Calculated properties

1. breaking of the Si-O bond in a cluster model of SiO$_{2}$, Si(OH)$_{2}$F-OSiH$_{3}$, on reaction with H$_{3}$PO$_{4}$ in the aqueous phase, associative pathway, 3 additional explicit waters, etchant concentration 1 mol/L: r²SCAN-D4/SMD//B3LYP-D4 (remark: this method missed its lab check) G$_{rel}$ of the reactant complex (RC) at 25 °C, with the infinitely separated reactants set to zero 6.0 kJ/mol, first transition-state free energy referenced to the reactants at infinite separation (silicon–oxygen bond formation, 25 °C) 32.8 kJ/mol, ΔG of the adduct intermediate with respect to the separate reactants at 25 °C 23.3 kJ/mol, Gibbs energy of the Si–O cleavage/H-transfer transition state TS2 at 25 °C relative to the reactants at infinite separation 61.5 kJ/mol, Gibbs free energy of the product complex relative to the separated reactants at 25 °C 13.7 kJ/mol
2. elementary step CH$_{3}$C(O)$_{2}$CHC(CH)O* + * → CH$_{3}$C(O)$_{2}$CC(CH)O* + H* on Ru(10$\bar{1}$5): rev-vdW-DF2 breaking C-H bond distance at the TS 1.59 Å, magnitude of the TS imaginary frequency with the slab atoms held fixed 867 cm⁻¹, total net Bader charge of the adsorbed species in the TS geometry -1.88 e, ZPE correction to E$_{a}$,fwd -0.17 eV
3. cleavage of hydrogen from surface-bound CHOH, with COH and H both staying adsorbed, on NbSi$_{2}$(10$\bar{1}$2) terminated by silicon: rev-vdW-DF2 (remark: this method missed its lab check; the surface itself rearranges) transition-state energy relative to the adsorbed reactant 0.68 eV
4. α-Al2O3 [R-3c], Ir on Al's site, net spin 2 μB at charge -2 and 1 μB at charge -3: HISS (remark: one charge is never the lowest (negative U); the spin is unsure) mass-weighted lattice relaxation ΔQ between the -2 and -3 charge states 10.70 amu^½ Å, largest atom displacement on changing charge state, -2/-3 0.77 Å
5. As + Pd system (two neutral atoms in free space), lowest electronic state obtained, classical binary collision, repulsive part of the potential only, arsenic on palladium at rest, incident energy in the lab frame: scalar-relativistic r²SCAN (remark: not checked against measurements) nuclear stopping cross-section S$_{n}$(E) at E = 170 eV 362 eV Å², nuclear stopping cross-section S$_{n}$(E) at E = 511 eV 713 eV Å², nuclear stopping cross-section S$_{n}$(E) at E = 1704 eV 1300 eV Å², nuclear stopping cross-section S$_{n}$(E) at E = 5112 eV 2060 eV Å²
6. (101) surface of α-cristobalite SiO$_{2}$ with a single-silanol density of 4.9 nm⁻², Ga atom (in C6H19GaN3; bonded to 3 N, and to O of the surface) of reacted Ga(NMe2)3 (turned into C6H19GaN3 (with H from the slab, on O)), adsorbate coverage of 0.61 per nm²: HSE06 ΔSCF on r²SCAN+rVV10 geometries (remark: its lab check passed, but had no case like this; its calibration, in a metal, may not carry over; other products may be lower) Ga 2p3/2 XPS binding energy referred to the vacuum level of the surface before adsorption and calibrated to a single measured peak 1123.25 eV
7. product complex of the gas-phase protolysis MoH2Cp2 + N2H4 → MoH(NH2NH)Cp2 + H2, total electron spin 0: ωB97X-D3(BJ) H–H distance (bond formed in the reaction) 0.77 Å, H–H Mayer bond order (bond formed in the reaction) 0.94
8. restructured clean m-HfO$_{2}$(001) after adsorption of 11.4 HCl molecules per nm², 1.05 nm² surface cell: r²SCAN+rVV10 (remark: a rebuilt layer, which a real surface needn't reach) ⟨q$_{Bader}$⟩ before modification, surface Hf sites taking up 1 added Cl 2.64 e, mean net atomic charge (Bader) after modification, surface Hf with 1 added Cl neighbors 2.71 e, mean Hf–O back-bond length before modification, for back bonds that stay intact, surface Hf bonded to 1 of the added Cl 2.099 Å, mean Hf–O back-bond length after modification, intact back bonds of surface Hf bonded to 1 added Cl 2.107 Å
9. L12 Al3Zr(111) with 7.8 O atoms per nm², deposited at random and annealed, mean over 2 configurations, 116 Å² surface unit cell: PBEsol + Boltzmann transport (remark: the same calculation in r2SCAN missed its lab check on pure metals; a wider cell would probably scatter more) 1 − p, with p the Fuchs specularity parameter (0 for specular reflection) 0.633, Δρ·d per surface, thick-film limit 10.91 μΩ cm nm
10. 4H-SiC(11$\bar{2}$0) with all other sites capped by H, reaction CH3* + H* → CH4(g) (recombinative desorption) at two bonded surface atoms (Si-CH3 and C-H), 1.07 nm² surface cell: HSE06-D3(BJ)//r²SCAN+rVV10 (remark: r2SCAN+rVV10 missed its lab check on barriers) energy barrier 3.49 eV, reverse barrier from the adsorbed products 0.87 eV
11. amorphous Al$_{2}$O$_{3}$ capacitor with TaN(001) electrodes, model's 10 N atoms bonded to five Ta and one Al in the electrode in a stack: PBEsol on r²SCAN geometries (remark: atoms' shifts narrowly missed their lab check; one small model of the interface; the stack has a lower, rebuilt form) mean initial-state N 1s CLS relative to the average BE in the electrode interior -0.24 eV, minimum N 1s initial-state CLS with respect to the average line position in the electrode interior -0.57 eV, max. initial-state N 1s BE shift vs. the mean BE inside the electrode 0.07 eV
12. gas-phase dissociation GeMe(OMe)3⁻ → Ge(OMe)3 + CH3⁻: ωB97M-V//ωB97X-D3(BJ) (remark: not checked against measurements; the ion is at best metastable) E$_{diss}$ at 0 K 3.00 eV
13. gas-phase reaction Ti(MeCp)(NMe2)3 → Ti(MeCp)H(NMe2)2 + MeN=CH2: ωB97M-V//PBE0-D3(BJ) (remark: not checked against measurements) ΔH(298 K) of reaction 161.2 kJ/mol, ΔG (298 K, 1 bar) 110 kJ/mol, ΔG (500 K, 1 bar) 73 kJ/mol, ΔG (700 K, 1 bar) 36 kJ/mol
14. gaseous NiCl2(NHMe2), name: dichloro(dimethylamine)nickel: binary-encounter-Bethe (BEB) theory on Hartree-Fock orbitals with an ωB97M-V threshold (remark: not checked against measurements; its ionization threshold is unsure; Hartree-Fock's electronic state may differ from DFT's) total electron ionization (EI) cross-section maximum 16.3 Å², peak position of the electron-impact ionization cross section 78 eV
15. elementary step SiHF* + * → SiF* + H* on W(110): rev-vdW-DF2 (remark: this method missed its lab check) transition-state energy relative to the adsorbed reactant 0.03 eV
16. Pca2₁ Hf$_{0.5}$Zr$_{0.5}$O$_{2}$ with 12.5% V on cation sites and 6.25% N on anion sites, stress-free, Hf$_{14}$Zr$_{14}$V$_{4}$O$_{60}$N$_{4}$ SQS supercell, one configuration: r²SCAN+rVV10 cell volume normalized per cation site 33.54 Å³, average anion off-centring along the polar direction, relative to the fluorite sites 0.186 Å
17. t-phase Hf$_{0.5}$Zr$_{0.5}$O$_{2}$ (P42/nmc) with 3.12% Mn (cation-site basis) and 1.56% compensating O vacancies (O-site basis), stress-free, Zr$_{16}$Hf$_{15}$MnO$_{63}$ SQS supercell, one configuration: LDA (remark: not checked against measurements) direction-averaged optical permittivity 5.43
18. zinc-blende InP [F-43m], Sb on In's site, charge +1, 1 unpaired electron, no free-carrier scattering: HSE06 (partly with r²SCAN force constants) + T-matrix and Boltzmann transport (remark: the same calculation in r2SCAN missed its lab check on dopants that give free carriers; the defect's scattering is probably a little low; leaves out scattering by the defect's spin or reorientation; from a small supercell, whose images affect the defect strongly) threshold defect concentration (10% decrease in lattice thermal conductivity κ$_{lat}$, 300 K) 5.8e+17 per cm³, threshold defect concentration (50% decrease in lattice thermal conductivity κ$_{lat}$, 300 K) 2e+19 per cm³
19. short-circuited CoSi$_{2}$/o-Hf$_{0.5}$Zr$_{0.5}$O$_{2}$/CoSi$_{2}$ heterostructure (polar Pca2_1 phase, Co-terminated electrodes, all layers (001)-oriented), 8 cation planes thick, ordered alloy, fluorite-type CoSi2 strained to fit the film, abrupt single-domain model, polarization counted from cubic fluorite, polarized from bottom to top, with one O vacancy in the outermost layer at the top interface, one per 53 Å², neutral cell, planes counted from the interface that the polarization points away from: r²SCAN+rVV10 (remark: not checked against measurements; the electrode is strained by up to 5.1%) band shift due to the defect at cation plane 7, relative to E$_{F}$ -0.10 eV, band shift due to the defect at cation plane 8, relative to E$_{F}$ 0.03 eV
20. ZrNiP2 [P4/nmm], r2SCAN structure: PBEsol + Boltzmann transport with a constant mean free path (remark: the same calculation in r2SCAN missed its lab check; so anisotropic that a polycrystal's value can lie far from the mean) Hall carrier concentration n$_{H}$ at 295 K (from the magnitude of the mean R$_{H}$) 3.42 ×10²² cm⁻³, 295 K Hall mobility per nm of MFP 0.914 cm²/(V s)
21. ScAl [Pm$\bar{3}$m], point defect V$_{Al}$: r²SCAN + dilute-defect thermodynamics with r²SCAN vibrations (remark: this method missed its lab check on diffusion in compounds) log10 of the equilibrium defect concentration per lattice site at 400 °C in the stoichiometric crystal -7.3, log10 of the equilibrium defect concentration per lattice site at 400 °C with 0.2 at.% excess Al -9.1, log10 of the equilibrium defect concentration per lattice site at 400 °C with 0.2 at.% excess Sc -5.6
22. gallium zinc oxide (amorphous, 1 Ga per 5 Zn), O atom (bonded to 1 Ga and 2 Zn at 1.79 to 1.97 Å), pristine structure from quench run 2: r2SCAN (remark: such values missed their lab check; a learned potential made the glass) ¹⁷O QCC (C_Q) 4.05 MHz, quadrupole asymmetry parameter η 0.65
23. a-Si$_{4}$O$_{5}$N$_{2}$, one Cl2 molecule, min.-energy site, 1 cell, d(center–nearest atom) = 2.89 Å in pristine glass, min. contact d(Cl···O) = 3.02 Å: r²SCAN+rVV10 (remark: not checked against measurements; a learned potential made the glass; for the intact gas, which may also react with the glass) solution energy (relative to the free gas, negative if bound) -0.51 eV, zero-point energy (ZPE) contribution to the energy of solution 0.03 eV
24. amorphous InGaZnO$_{4}$, O atom (bonded to 3 In and 1 Ga; 2.75 Å from the defect) at an O vacancy holding one H (charge -1; as H on metal; the missing O was bonded to 3 In and 1 Ga; nearest metals In at 2.1 Å, In at 2.3 Å, Ga at 2.4 Å, In at 2.6 Å and Ga at 3.7 Å): r2SCAN (remark: not checked against measurements; a learned potential made the glass; metals trap two of the electrons, and in HSE06 such forms are almost never as stable as charge +1; without the cell's charged background, about 0.2 eV higher per unit of positive charge; with the core hole its sign may differ) initial-state contribution to the O 1s binding energy shift from the average over O atoms in the defect-free film -0.21 eV, defect-induced initial-state shift in the O 1s binding energy of the same atom -0.03 eV
25. initially bare NiAl(110), after adsorbing 13.0 Cl per nm², 0.92 nm² cell: rev-vdW-DF2//r²SCAN+rVV10 (remark: a rebuilt layer, which a real surface needn't reach; r2SCAN+rVV10 missed its lab check on level shifts) φ 6.28 eV, work function shift with respect to the unmodified surface 1.39 eV
26. IrGe4 [P3121], r2SCAN structure: PBEsol + Boltzmann transport with a constant mean free path (remark: the same calculation in r2SCAN missed its lab check; so anisotropic that a polycrystal's value can lie far from the mean) Hall carrier concentration n$_{H}$ at 295 K (from the magnitude of the mean R$_{H}$) 0.352 ×10²² cm⁻³, 295 K Hall mobility per nm of MFP 4.82 cm²/(V s)
27. slab model of the orthorhombic Pca21 Hf$_{0.5}$Zr$_{0.5}$O$_{2}$ (011) surface (free-standing, 8 cation layers), polar axis [001], Hf planes alternating with Zr planes, O → 2 F substitution at a coverage of 2 per 37 Å² on each surface: LDA on r²SCAN+rVV10 geometries (remark: not checked against measurements) parent-crystal ΔE vs. bulk monoclinic (P21/c) 43.3 meV per cation, vacuum level difference between the polar faces (positive minus negative) -1.48 eV
28. ruthenium on Al sites in the RuAl(110) / Si-terminated 3C-SiC(111) coincidence interface, 1 antisite/1.64 nm², 13:20 surface-cell match, twist angle 16.1°, strain in SiC of 0.8% and -1.3%: RPBE (remark: the same calculation in r2SCAN missed its lab check; an idealized interface, with no sites tried inside the SiC; includes a transfer of charge that parted faces wouldn't have) Rice–Wang ΔW$_{sep}$ per antisite atom, antisite on the SiC fracture surface (negative = embrittling) 1.89 eV
29. amorphous Si$_{3}$N$_{4}$ with surface densities of 4.3 NH$_{2}$ and 4.3 NH per nm², reaction NH2* + AcOH → OAc* + NH3 (AcOH = acetic acid), supercell area 1.16 nm², p$_{gas}$ = 10 Pa: transition-state theory on ωB97M-V//r²SCAN+rVV10 (remark: r2SCAN+rVV10 missed its lab check on sticking probabilities; an unconfirmed saddle; its edge-sharing tetrahedra may be unusually reactive; one patch of a glass that a learned potential made; the slab has a lower form; with estimated vibrations) Arrhenius activation energy for reaction from the adsorbed state (250 °C) 0.81 eV, decadic logarithm of the rate coefficient in s⁻¹ for reaction out of the adsorbed state at 250 °C 5.4, log10 of the back-reaction rate constant in s⁻¹ at 250 °C 3.5, log10 γ (γ = reaction probability per collision) at 250 °C -4.4
30. gas-phase reaction NiHF → Ni + HF: transition-state theory on PBE0-D3(BJ) (remark: not checked against measurements) decadic logarithm of k∞ in s⁻¹ at a temperature of 200 °C -6.9, decadic logarithm of k∞ in s⁻¹ at a temperature of 300 °C -3.4, decadic logarithm of k∞ in s⁻¹ at a temperature of 400 °C -0.9
31. atomic N overlayer on Si-terminated IrSi(011), with axes b < a < c, surface cell area 1.57 nm²: optB88-vdW//rev-vdW-DF2 (remark: not checked against measurements; the surface itself rearranges; at best metastable in rev-vdW-DF2; the thin slab's top layer has slid) mean energy of formation per adsorbate from N$_{2}$(g) at 10.2 per nm² 0.61 eV, mean energy of formation per adsorbate from N$_{2}$(g) at 11.4 per nm² 0.63 eV
32. SiH$_{3}$ adsorbed on (CH$_{3}$)$_{3}$CN-precovered Mo(110) with 1.7 (CH$_{3}$)$_{3}$CN per nm², surface cell area 1.75 nm²: RPBE//rev-vdW-DF2 (remark: the same calculation in rev-vdW-DF2 missed its lab check on clean surfaces; an adsorbed state may be short-lived; the clean surface's cell may differ in width) adsorption energy penalty vs. the clean surface (positive = weaker binding) -0.02 eV